Calculated properties

TaB₂ (P6/mmm, #191), Ru substitutional on B
functional: r2SCAN meta-GGA
Bader charge of Ru: -1.24 e
magnetic moment of Ru: 0 μB
relaxation volume: 14.8 Å³
shortest Ru-B distance: 1.97 Å